When HgGa2Ge2Si4Se2 (P-3m1) is calculated with HSE06 hybrid DFT, the min[E_CB2(k) − E_CB1(k)] for k near the CBM (HSE06, up to 5 eV) is 0.15 eV and the limited conduction-band DOS effective mass from HSE06 is 0.15 m0.
When Ni6SbO8 (Fm-3m) (double counting: following, bands: r2scan, kelvin: 600, wavelength: 5000) is calculated with r²SCAN+DMFT at 600 K with no U on the anions, the calculated paramagnetic-state gap in the dynamical mean-field theory calculation of optical properties is 0.0 eV, the 5000 nm optical reflectivity within DMFT is 89 %, the DMFT absorption coefficient at 5000 nm is 18.4 per μm, the DMFT optical conductivity integrated up to 0.5 eV, normalized to the band-structure value is 12 %, the solar-weighted absorptance of a smooth, flat surface from dynamical mean-field theory is 84 % and the visible light transmittance of a 10 nm metal film (DMFT) is 77 %.
In experiments on Co21Ge2B6 (Fm-3m), the saturation moment per atom is 0.406 μB (tau (Cr23C6 type), per Co atom, extrapolated to 0 K and infinite field). When Co21Ge2B6 (Fm-3m) is calculated with r2SCAN meta-GGA, the largest atomic magnetic moment is 2.09 μB, the spontaneous magnetization is 1.03 T, the magnitude of the spin polarization at the Fermi level is 48 % and the energy of the lowest non-ferromagnetic order relative to the ferromagnetic state is 26 meV per magnetic atom.
We ran HSE06 hybrid DFT on potassium zinc tin telluride (K2ZnSnTe4) (I-42m) and found that its calculated bandgap energy is 1.28 eV.
We ran r2SCAN meta-GGA on Al2SiSe (I-42d) and found that its lattice contribution to the thermal conductivity at 300 K, maximized over direction (Boltzmann equation, r2SCAN functional) is 18.49 W m-1 K-1.
When bismuth titanium oxide (Bi2Ti2O7) (Ima2) is calculated with r²SCANh, the volume per atom is 12.9 Å³/atom.
When BaLaNbVO6 (C2/m) is calculated with r2SCAN meta-GGA, the shear modulus G is 76 GPa and the Young's modulus E is 197 GPa.
When Cu3WO6 (Pa-3) (gap: HSE06, wavelength: 193, period: 100, width: 30, height: 150) is calculated with an index that was given by hand (remark: with an index that was given by hand), the transmission of the wire grid at 193 nm is 28 %, the n_film(193 nm) is 2.21 and the 193 nm k value of the film is 1.16.
When cadmium tantalum nitride (CdTa2N4) (Fd-3m) is calculated with r2SCAN meta-GGA, the K0 is 218 GPa.
When iridium sulfide (IrS2) (P-3m1) is calculated with rev-vdW-DF2, the net spin moment is 0.00 Bohr magnetons per atom.
When the (102) surface of ThRuAsO (P4/nmm) is calculated with r2SCAN meta-GGA, the surface energy per unit area is 1.29 J/m2.
When Cs3Mo2N5 (R-3c) (temperature: 300) is calculated with Boltzmann equation in r²SCAN, the Tr(κL)/3 at 300 K from DFT (r2SCAN) and the Boltzmann transport equation is 0.82 W m-1 K-1, the r2SCAN BTE phonon thermal conductivity κph in the direction of poorest heat conduction at 300 K is 0.62 W m-1 K-1, the lattice thermal conductivity anisotropy ratio κ_max/κ_min at 300 K (BTE, r2SCAN) is 1.99, the mode-averaged phonon linewidth normalized by frequency at 300 K with the r2SCAN meta-GGA is 5.6 % and the proportion of the phonon thermal conductivity due to interband tunnelling at 300 K in r2SCAN is 47 %.
We ran r²SCANh on lanthanum hafnium tantalum oxide (LaHfTaO6) (Pna2_1) and found that its net spin moment is 0.00 Bohr magnetons per atom.
When Cd2SnSiAs4 (I-4) is calculated with HSE06 hybrid DFT, the valence band complexity factor Nv*K* from HSE06 is 1.1, the minimum effective mass of holes over all directions at the HSE06 level is 0.34 m0, the maximum effective mass of holes over all directions with the HSE06 hybrid functional is 0.52 m0, the HSE06 minimum direct VB1–VB2 splitting near the VBM is 0.08 eV, the assured hole Fermi surface complexity factor (HSE06) is 1.1 and the assured DOS mass md* for holes from HSE06 is 0.46 m0.
We ran HSE06 hybrid DFT on CuSbTeSe (Cmc2_1) and found that its calculated bandgap energy is 0.73 eV.
When mercury cadmium zinc telluride (Hg2Cd2ZnTe5) (I-4m2) is calculated with r²SCAN+rVV10, the lattice contribution to the thermal conductivity at 300 K, maximized over direction (Boltzmann equation, r2SCAN functional) is 0.86 W m-1 K-1.
When hafnium titanium oxide (Hf2TiO6) (P4_2/mnm) is calculated with r²SCAN+U, the K0 is 229 GPa.
We ran phonons alone in PBEsol, at 300 K on Zr5AlSi2N (C2/c) and found that its 300 K mean free path of conduction electrons is 3.0 nm.
We ran r²SCAN+U on K2Ni3TeO8 (P2_1/c) (remark: the magnetic order is undecided) and found that its largest atomic magnetic moment is 1.66 μB, its spontaneous magnetization is 0.24 T and its energy of the lowest non-ferromagnetic order relative to the ferromagnetic state is 0.0 meV per magnetic atom.
When strontium copper silicide (SrCu2Si2) (I4/mmm) (spin-orbit: if heavy) is calculated with r2SCAN meta-GGA, the r2SCAN resistivity of a square wire of width 8 nm at 300 K, including any spin-orbit correction is 18.5 μΩ·cm.
We ran r2SCAN meta-GGA on radium zirconium oxide (RaZrO3) (Pm-3m) and found that its optical dielectric constant is 4.56, its lowest optical phonon frequency at Γ is 120 cm⁻¹, its highest zone-centre vibrational frequency including the LO shift is 648 cm⁻¹ and its mean wavenumber of the polar vibrational modes is 159 cm⁻¹.
When bismuth magnesium oxide (Bi2Mg4O9) (P-3c1) is calculated with G0W0 with spin-orbit coupling, the calculated bandgap energy is 3.36 eV.
We ran r²SCAN+U with the gap of HSE06, with independent particles on copper titanium oxide (CuTiO3) (P-1) and found that its 193 nm k value of the film is 1.26 and its n_film(193 nm) is 2.19.
When K3TaSeS3 (R3m) is calculated with r²SCAN+rVV10, the lowest optical phonon frequency at Γ is 61 cm⁻¹, the highest zone-centre vibrational frequency including the LO shift is 440 cm⁻¹ and the mean wavenumber of the polar vibrational modes is 79 cm⁻¹.